Crystal; Space group; Case; Method; Result
orthorhombic NiGe; Pnma; (100) surface, 7.9 Å film; DFT (PBEsol); "avg. NN distance rNN 2.349 angstrom; separation of the film's two opposite outermost atomic planes 7.154 angstrom; shortest interatomic contact 2.314 angstrom"
SrPd2Ge2 (100); I4/mmm; film thickness 6.6 Å; DFT (r2SCAN); "avg. NN distance rNN 2.624 angstrom; separation of the film's two opposite outermost atomic planes 4.512 angstrom; shortest interatomic contact 2.422 angstrom"
WSeTe; P-3m1; freestanding sheet, thickness of 3 layers; PBE+D3(BJ); "avg. NN distance rNN 2.602 angstrom; thickness between the outermost atoms 16.79 angstrom; average interlayer spacing 6.639 angstrom"
chalcopyrite CuAlSe2 (110); -; film thickness 7.9 Å; DFT (PBEsol); "avg. NN distance rNN 2.353 angstrom; separation of the film's two opposite outermost atomic planes 6.692 angstrom; shortest interatomic contact 2.310 angstrom"
HgSe; -; thin (110)-oriented layer, thickness ~9 Å, S replacing the outermost Se atoms; DFT (PBEsol); "avg. NN distance rNN 2.522 angstrom; thickness between the outermost atoms 6.554 angstrom; first-neighbor distance from a substitutional site to the film's host atoms 2.487 angstrom"
PtCoGeSi (110); P4mm; film thickness 7.0 Å; DFT (PBEsol); "avg. NN distance rNN 2.349 angstrom; separation of the film's two opposite outermost atomic planes 4.926 angstrom; shortest interatomic contact 2.211 angstrom"
HfSiC2 (11-20); R3m; film thickness 6.6 Å; DFT (PBEsol); "avg. NN distance rNN 1.915 angstrom; separation of the film's two opposite outermost atomic planes 5.238 angstrom; shortest interatomic contact 1.816 angstrom"
NaLaCd4P4; P2/m; (100) surface, 14.0 Å film; DFT (PBEsol); "avg. NN distance rNN 2.631 angstrom; separation of the film's two opposite outermost atomic planes 11.88 angstrom; shortest interatomic contact 2.482 angstrom"
In2AlP2Sb (010); Imm2; film thickness 6.4 Å; DFT (r2SCAN); "avg. NN distance rNN 2.533 angstrom; separation of the film's two opposite outermost atomic planes 4.959 angstrom; shortest interatomic contact 2.400 angstrom"
ordered In0.25Ga0.75P (010); Cm; film thickness 5.9 Å; DFT (PBEsol); "avg. NN distance rNN 2.359 angstrom; separation of the film's two opposite outermost atomic planes 4.537 angstrom; shortest interatomic contact 2.313 angstrom"
TiTaO4 (010); Cmmm; film thickness 13.5 Å; DFT (PBEsol); "avg. NN distance rNN 1.960 angstrom; separation of the film's two opposite outermost atomic planes 12.88 angstrom; shortest interatomic contact 1.851 angstrom"
ordered Hf0.5Zr0.5O2 (110); I4_1/a; film thickness 3.6 Å; DFT (PBEsol); "avg. NN distance rNN 1.981 angstrom; separation of the film's two opposite outermost atomic planes 1.934 angstrom; shortest interatomic contact 1.971 angstrom"
TaCo2Ag (110); Fm-3m; film thickness 4.3 Å; DFT (PBE); "avg. NN distance rNN 2.463 angstrom; separation of the film's two opposite outermost atomic planes 2.975 angstrom; shortest interatomic contact 2.372 angstrom"
Ca2SbBr (11-20); P-6m2; film thickness 5.3 Å; DFT (PBEsol); "avg. NN distance rNN 2.977 angstrom; separation of the film's two opposite outermost atomic planes 3.342 angstrom; shortest interatomic contact 2.957 angstrom"
orthorhombic PtSi (001); Pnma; film thickness 9.0 Å; DFT (PBE); "avg. NN distance rNN 2.414 angstrom; separation of the film's two opposite outermost atomic planes 8.017 angstrom; shortest interatomic contact 2.382 angstrom"
PtBi2 (100); I4/mmm; film thickness 6.8 Å; DFT (PBEsol); "avg. NN distance rNN 2.777 angstrom; separation of the film's two opposite outermost atomic planes 5.044 angstrom; shortest interatomic contact 2.722 angstrom"
B3NP2 (100); Imm2; film thickness 6.0 Å; DFT (r2SCAN); "avg. NN distance rNN 1.640 angstrom; separation of the film's two opposite outermost atomic planes 4.900 angstrom; shortest interatomic contact 1.452 angstrom"
ordered Cd0.5Mg0.5Te (11-20); P3m1; film thickness 7.0 Å; DFT (PBE); "avg. NN distance rNN 2.782 angstrom; separation of the film's two opposite outermost atomic planes 5.058 angstrom; shortest interatomic contact 2.743 angstrom"
CoAl3 (11-20); R-3m; film thickness 4.2 Å; DFT (PBEsol); "avg. NN distance rNN 2.463 angstrom; separation of the film's two opposite outermost atomic planes 2.976 angstrom; shortest interatomic contact 2.195 angstrom"
Nb; -; thin (001)-oriented layer, thickness ~10 Å, Ag replacing the outermost Nb atoms; DFT (PBEsol); "avg. NN distance rNN 2.827 angstrom; thickness between the outermost atoms 8.170 angstrom; first-neighbor distance from a substitutional site to the film's host atoms 2.865 angstrom"
CdBe4Se5 (100); I-4m2; film thickness 7.4 Å; DFT (PBEsol); "avg. NN distance rNN 2.222 angstrom; separation of the film's two opposite outermost atomic planes 6.405 angstrom; shortest interatomic contact 2.159 angstrom"
SnZrF6; P2/c; sheet, 1 layer; rev-vdW-DF2; "avg. NN distance rNN 2.075 angstrom; thickness between the outermost atoms 4.421 angstrom; lattice parameter along the a axis 6.607 angstrom; lattice constant b 7.084 angstrom"
ordered Ta0.25Nb0.75 (110); Fm-3m; film thickness 4.6 Å; DFT (PBEsol); "avg. NN distance rNN 2.683 angstrom; separation of the film's two opposite outermost atomic planes 2.190 angstrom; shortest interatomic contact 2.681 angstrom"
ordered In0.4Al0.6As (11-20); R3m; film thickness 4.1 Å; DFT (PBEsol); "avg. NN distance rNN 2.461 angstrom; separation of the film's two opposite outermost atomic planes 2.883 angstrom; shortest interatomic contact 2.398 angstrom"